Computed values

[r²SCAN] YSc2Au3 [P4/mmm, no. 123] (remark: doubtful: two programs disagree under PBEsol): index of refraction at 589 nm = 1.426, index of refraction at 193 nm = 1.617